1. triclinic ZnInGaSe$_{3}$Te (P1, no. 1), ordered, space group P1, 50% unlike pairs: PBEsol+U (remark: doubtful: it includes the strain energy of another functional's geometry) energy per atom referenced to the P1-ordered phase with 100% unlike pairs 11.04 meV atom⁻¹